Calculated properties

O1 Sc1 [Fm3̄m] / DFT (PBEsol) / electrical resistivity at 300 K 23 uOhm cm